Calculated properties

| Formula | Space group | Case | Theory | Remark | Result |
|---|---|---|---|---|---|
| Si–Si bond-breaking reaction of HF2⁻ with SiH3-SiH3, a cluster model for silicon, in water | - | microsolvated by 6 additional H2O, c(etchant) = 1 mol/L, direct path without an adduct | r2SCAN-D4/SMD//B3LYP-D4 | this method missed its lab check | Gibbs energy of the reactant complex relative to the separated reactants (25 °C) 36.1 kJ/mol; Gibbs energy of the transition state relative to the separated reactants (Si-F forms, Si-Si breaks and 2 H transfers, 25 °C) 100.2 kJ/mol; Gibbs energy of the product complex relative to the separated reactants (25 °C) -54.4 kJ/mol |
| m-phase Hf0.75Zr0.25O2 (P21/c) with a titanium content of 3.12% of all cations | - | fully relaxed, single Hf23Zr8TiO64 SQS | r2SCAN+rVV10 | - | monoclinic angle 99.3 degrees; volume per cation site 34.29 Å³ |
| Rh | No. 225 | decohesion between adjacent (211) planes, interlayer spacing 0.78 Å at the cleavage plane | r2SCAN meta-GGA | r2SCAN probably overstates the clean faces' magnetism | traction (at a rigid opening of 1.05 Å) 25.8 GPa; traction (at a rigid opening of 1.4 Å) 19.2 GPa; traction (at a rigid opening of 1.9 Å) 11.7 GPa; traction (at a rigid opening of 2.6 Å) 5.26 GPa; traction (at a rigid opening of 3.6 Å) 1.37 GPa |
| MoP | No. 187 | diffusion of interstitial manganese | PBEsol on r2SCAN geometries | not checked against measurements | migration barrier (along [001]) 1.34 eV; migration barrier (in all three dimensions) 2.51 eV; solution energy at the highest saddle (against bulk Mn) 5.13 eV |
| hydroxylated monoclinic HfO2(-111) slab carrying 2.3 bridging and 2.3 terminal OH groups per square nanometer | - | band of the scissor of CH2 bonded to C and Ga (2 modes per cell) at the reacting site after the step O-H* + GaEt3 → O-GaEt2* + C2H6, 1.3 nm² surface cell | DFT (PBEsol) | not checked against measurements; the product may have lower forms | infrared intensity (per cell, field normal to the surface) 2.7 km/mol |
| IrCl(CO)3* → Ir(CO)3* + Cl* on Ir(111) precovered with 5.8 NH/nm² | - | supercell area of 1.03 nm² | rev-vdW-DF2 | this method missed its lab check on clean surfaces' barriers; a bond is so stretched that an adsorbate may be little more than its pieces; the layer rearranges into a higher form than its reference, and a lower one may exist; the saddle has no imaginary mode on a rigid slab | activation barrier from the adsorbed reactant 0.38 eV |
| Al(C2H5)2I on the Al/Cu-terminated η2-CuAl(001) surface, with a the longest and b the shortest cell axis | - | - | optB88-vdW//rev-vdW-DF2 | the same calculation in rev-vdW-DF2 missed its lab check on binding energies | harmonic free energy of adsorption at 10 Pa (200 °C) -0.58 eV; harmonic free energy of adsorption at 10 Pa (300 °C) -0.30 eV; harmonic free energy of adsorption at 10 Pa (400 °C) -0.02 eV |
| Ti–O bond cleavage in Ti(OH)2F-OTi(OH)3 (a cluster model of TiO2) by H3PO4 in aqueous solution | - | explicit solvation by 3 further H2O, 1 mol dm⁻³ etchant, mechanism in which the metal first coordinates the new ligand | PBE0-D3(BJ)/SMD//B3LYP-D4 | this method missed its lab check; the change with temperature is unreliable; the vibrations don't confirm a saddle; the metal has fewer neighbors than in many solids, so may react far more easily than its film; the metal may hold too few waters; ωB97M-V's barriers on metals are below measured ones; forms with a further bridge, which can be much lower, were left out | log10 of the Eyring rate per bond in s⁻¹ (160 °C, 1 mol/L of etchant) 6.6 |
| substrate-free (0001) slab of 4 cation planes cut from hexagonal La2O3 (space group P-3m1) | - | indexing cell 3.9 × 3.9 × 6.1 Å, surface cell 2×2, NH3 coverage per face: 3 per 53 Å² | LDA on r2SCAN+rVV10 geometries | not checked against measurements; sensitive to the arrangement of H | magnitude of the difference between its faces' vacuum levels 0.01 eV |
| amorphous In-Ga-Zn oxide (In:Ga:Zn = 10:1:1) | - | O atom (neighbours Ga at 2.06 Å (which has 4 O), In at 2.18 Å (5 O), In at 2.18 Å (6 O), In at 2.21 Å (6 O); 3.72 Å from the defect) at an O vacancy holding one H (charge -1; as H on metal; the missing O was bonded to 4 In; nearest metals In at 2.0 Å, In at 2.5 Å, In at 2.5 Å, Ga at 2.7 Å and In at 3.2 Å) | r2SCAN meta-GGA | not checked against measurements; a learned potential made the glass; it may ionize in a larger cell; metals trap two of the electrons, and in HSE06 such forms are almost never as stable as charge +1; includes a lasting rearrangement of the glass; without the cell's charged background, about 0.2 eV higher per unit of positive charge; with the core hole its sign may differ | initial-state O 1s binding-energy shift (relative to its element's mean in the defect-free film) 0.55 eV; initial-state O 1s binding-energy shift (relative to the same atom without the defect) 0.56 eV |
| clean Si0.5Ge0.5(001)-2×1, strained to the lattice of Si (−2.0%) | - | reaction BH3(g) → BH2* + H* (dissociative adsorption; BH2 goes to the Ge atom and H to the Si atom) at the two atoms of one dimer (bare Si and bare Ge), 2.36 nm² cell | RPBE//r2SCAN+rVV10 | r2SCAN+rVV10 missed its lab check on barriers; one random arrangement of the alloy; other bonds change too | reverse barrier 0.18 eV |
| Ge-I | - | antimony on a lattice site neighboring aluminum on a lattice site, at the measured lattice, charge 0, atom: Sb with 3 Ge at 2.61 Å and 1 Al at 2.63 Å, part of the defect | PBEsol ΔSCF on r2SCAN geometries | such values missed their lab check, which had only other elements; one k-point can split like atoms by about 0.3 eV | core-level Sb 3d binding-energy shift (relative to Sb on Ge's site at charge +1) -0.43 eV |